DFT results

the reaction CH2CHCHCO* → CHCHCHCO* + H* on Ru(0001) | rev-vdW-DF2 (remark: not checked against measurements) | reaction energy relative to isolated adsorbed species, without coadsorbate interactions: -0.38 eV
elementary step MoO(CH3)Cl3* + H* → MoOCl3* + CH4* on Mo(321) | optB88-vdW//rev-vdW-DF2 (remark: this method puts whole depositions too far uphill) | reaction energy relative to isolated adsorbed species, without coadsorbate interactions: -0.17 eV